First-principles data

Compound  Space group  System  Theory  Remark  Result
monoclinic HfO$_{2}$  P2$_{1}$/c, no. 14  N$_\text{i}$ center, μ$_{tot}$(q = 0) = 1 μB, μ$_{tot}$(q = -1) = 0 μB  DD-r2SCAN  -  (0/-) defect level above the top of the valence band 3.11 eV; (0/-) defect level below the bottom of the conduction band 3.47 eV
interstitial O in amorphous InGaZnO4 (cooled at 3 K/ps)  -  at a site where it rests at charge 0 as a peroxide ion, with O bonded to Zn at 2.05 Å, In at 2.24 Å, In at 2.26 Å, and O bonded to In at 2.13 Å, In at 2.17 Å  r²SCAN  a learned potential made the glass; not checked against measurements, and a related check on crystals missed; one site in one model; includes a lasting rearrangement of the glass  (0/2-) defect level above the top of the valence band 0.74 eV
Al$_{3}$N$_{4}$Y  Cm, no. 8  Ni$_\text{Al}$ center, atomically ordered alloy, substitution at the 2a Wyckoff site, 4 neighbouring N atoms, average site–N distance 1.96 Å  HSE  less sure for a partly filled d or f shell; the carriers may be the host's own; a charge may not be stable; the host's gap may be too narrow; this method missed its lab check  (4+/3+) defect level above the top of the valence band 0.35 eV; (4+/3+) defect level below the bottom of the conduction band 3.39 eV
beta-N$_{4}$Si$_{3}$  -  Mn$_\text{Si}$ center, μ$_{tot}$(q = -1) = 4 μB, μ$_{tot}$(q = -2) = 5 μB  r²SCAN  this method missed its lab check  (-/2-) defect level above the top of the valence band 2.60 eV; (-/2-) defect level below the bottom of the conduction band 2.39 eV
theta-Al$_{2}$O$_{3}$  -  V$_\text{Al}$ center, energetically preferred configuration in each charge state  HSE  a doubtful state; not checked against measurements  (2-/3-) defect level above the top of the valence band 2.50 eV; pressure coefficient of the (-2/-3) transition level relative to the valence band maximum 5 meV/GPa; d[E$_{C}$ − ε(-2/-3)]/dP 40 meV/GPa
As2Se3  C2/m  Cl on Se's site, on the 4i site with 3 As neighbours at a mean 2.62 Å  r2SCAN+rVV10 with HSE06 band edges  this method missed its lab check  (+/-) defect level above the top of the valence band 0.75 eV; (+/-) defect level below the bottom of the conduction band 0.31 eV
wurtzite GaN  P6$_{3}$mc, no. 186  K$_\text{Ga}$ center, μ$_{tot}$(q = +2) = 0 μB, μ$_{tot}$(q = +1) = 1 μB  HISS  the spin is unsure; may be a broken-symmetry spin state; this method missed its lab check  (2+/+) defect level above the top of the valence band 0.72 eV; (2+/+) defect level below the bottom of the conduction band 3.34 eV
O$_{3}$W  P2$_{1}$/c, no. 14  Cu$_\text{i}$ center  DD-RSH-CAM  a lower state may be missing; less sure for a partly filled d or f shell; this method missed its lab check  (3+/2+) defect level above the top of the valence band 1.17 eV; (3+/2+) defect level below the bottom of the conduction band 2.72 eV; (2+/+) defect level above the top of the valence band 3.49 eV; (2+/+) defect level below the bottom of the conduction band 0.40 eV